When GeHfO₄ in P6₃mc, No. 186 is calculated with r²SCAN (remark: doubtful), the hole mass (harmonic mean over directions) is 2.954 m_e.

We ran PBE on YAl₃B₂N₆ in P3m1, No. 156 and found that its hole mass (harmonic mean over directions) is 0.767 m_e.

When Pb₂HfTiO₆ in P4mm, No. 99 is calculated with mBJ, the hole mass (harmonic mean over directions) is 0.657 m_e.

We ran PBE+D3(BJ) on ZrPCl in P3m1, No. 156 and found that its hole mass (harmonic mean over directions) is 1.222 m_e, its shear modulus (Hill average) is 22.09 GPa, its Young's modulus (Hill average) is 54.32 GPa, its elastic constant C11 is 106.9 GPa and its elastic constant C12 is 22.27 GPa.

We ran PBE on PbSrHf₂O₆ in Amm2, No. 38 (remark: doubtful) and found that its hole mass (harmonic mean over directions) is 1.389 m_e.

When an ultrathin sheet of SnSSe (+1.6% in-plane biaxial strain) is calculated with PBE (remark: doubtful), the hole mass (harmonic mean over directions) is 0.576 m_e.

When AgNbO3 in Fd-3m is calculated with r2SCAN+D3(BJ) (remark: doubtful), the hole mass (harmonic mean over directions) is 1.093 m_e.

We ran GFN1-xTB (tight binding) on W₄S₇Te in Cm, No. 8 (ε_[100] = +0.8%, uniaxial) and found that its hole mass (harmonic mean over directions) is 0.648 m_e, its energy relative to the unstrained cell is 0.639 meV/atom and its uniaxial stress, positive in tension is 1.454 GPa.

We ran PBE+D3(BJ) on β-Si₃N₄ in P6₃/m, No. 176 and found that its hole mass (harmonic mean over directions) is 0.982 m_e.

We ran PBEsol on SnGe₂SiO₈ in P3, No. 143 (pressure: 10 GPa) and found that its hole mass (harmonic mean over directions) is 1.566 m_e.

When Cu₂ZnHfS₄ in I4̄, No. 82 (ε_[110] = -1%, uniaxial) is calculated with PBEsol (remark: doubtful), the hole mass (harmonic mean over directions) is 0.768 m_e.

When YTaO₄ in P4̄m2, No. 115 is calculated with PBEsol, the hole mass (harmonic mean over directions) is 1.335 m_e.

When Ga₃PAs₂ in Cc, No. 9 (biaxially strained by +1.5% in the (010) plane) is calculated with PBEsol, the hole mass (harmonic mean over directions) is 0.104 m_e, the energy relative to the unstrained cell is 4.585 meV/atom and the mean in-plane stress, positive in tension is 2.339 GPa.

We ran rVV10 on Cs₂Se in P6₃/mmc, No. 194 (pressure: 0.5 GPa) (remark: doubtful) and found that its hole mass (harmonic mean over directions) is 0.817 m_e.

When InGaAl2N4 in P3m1 is calculated with LAK, the hole mass (harmonic mean over directions) is 0.775 m_e.

When rhombohedral perovskite CsGeBr₃ ([0001]–[112̄0] shear strain: +0.75%) is calculated with PBEsol, the hole mass (harmonic mean over directions) is 0.052 m_e, the energy relative to the unstrained cell is 0.075 meV/atom and the shear stress is 0.086 GPa.

We ran revPBE on YNbO4 in P21/c (+1.2% uniaxial strain along [001]) (remark: doubtful: the differences between the cells may be largely numerical noise or rounding) and found that its hole mass (harmonic mean over directions) is 5.601 m_e.

When GeSiO4 in C2 is calculated with PBE (remark: doubtful), the hole mass (harmonic mean over directions) is 3.347 m_e.

We ran PBE on Rb₃TiF₇ in P4/mbm, No. 127 (remark: doubtful: the differences between the cells may be largely numerical noise or rounding) and found that its hole mass (harmonic mean over directions) is 5.001 m_e.

When LiGaS₂ in P2₁, No. 4 is calculated with PBEsol (remark: doubtful), the hole mass (harmonic mean over directions) is 0.908 m_e.

We ran PBE on Cu₂GaAlTe₄ in I4̄, No. 82 (+2.4% axial strain along [100] at fixed cross-section) and found that its hole mass (harmonic mean over directions) is 0.135 m_e, its energy relative to the unstrained cell is 3.366 meV/atom and its uniaxial stress, positive in tension is 1.618 GPa.

When InAl3O6 in R-3 is calculated with PBE (remark: doubtful), the hole mass (harmonic mean over directions) is 2.038 m_e.

We ran vdW-DF-C09 on Pb3ZrTi2O9 in Pmm2 (+3% biaxial strain in the (010) plane) and found that its hole mass (harmonic mean over directions) is 0.492 m_e, its energy relative to the unstrained cell is 13.84 meV/atom and its mean in-plane stress, positive in tension is 5.165 GPa.

When PbCdS₂ in P3m1, No. 156 (pressure: 2 GPa) is calculated with GLLB-SC (remark: doubtful), the hole mass (harmonic mean over directions) is 0.723 m_e.